pyrochlore yttrium dititanate, (100) surface, top layer a half-occupied layer of Y2Ti2, then O, from the bulk band edges; r2SCAN; ionization potential 6.69 eV
monoclinic Ba2 O3 Zn1 in C2/c, #15, H_i defect; HSE06; transition level above valence band (+1/-1) 2.92 eV; transition level below conduction band (+1/-1) 1.48 eV
cubic Cr1 Ir3 in Pm-3m, #221, (110) surface, top layer 2 Ir, then CrIr; r2SCAN; work function 4.70 eV
tetragonal Ag1 Ca3 Pd2 in P4/mmm, #123, (001) surface, top layer a half-occupied layer of Ag, then Ca; r2SCAN; outer atoms move out from slab middle (Ag) -0.05 Å
orthorhombic Ca1 Cu1 O2 in Cmmm, #65, (001) surface, top layer a half-occupied layer of Ca, then CuO2; r2SCAN (remark: The ionisation energy lies outside the usual range, so it may be wrong); outer atoms move out from slab middle (Ca) -0.39 Å
YZn12 in I4/mmm, neutral Zn vacancy, site 8f at 0.25 0.25 0.25, Zn-rich; r2SCAN; formation energy 0.76 eV
4H-silicon carbide, F_C-B_C pair; HSE06; metastable transition level above valence band (+2/+1) 1.60 eV; metastable transition level below conduction band (+2/+1) 1.54 eV; metastable transition level above valence band (+1/0) 1.31 eV; metastable transition level below conduction band (+1/0) 1.83 eV
AgGa(Te1−xSx)2 (x = 0.9) in I-42d, #122, random solid solution; r2SCAN+rVV10; formation energy -0.58 eV per atom